According to r²SCAN + T-matrix and Boltzmann transport, Sc on C's site in 4H-SiC [P63mc] (4H polytype, hexagonal (h) C site, charge +1, Sc relaxed off the site, like an interstitial beside a vacancy, no free-carrier scattering, 1e20 defects/cm³, averaged over directions) (remark: this method missed its lab check on dopants that give free carriers; the defect's scattering is probably a little low) has a reduction of the lattice thermal conductivity at 300 K of 59 % and an added thermal resistivity at 300 K of 3.4 m K/kW.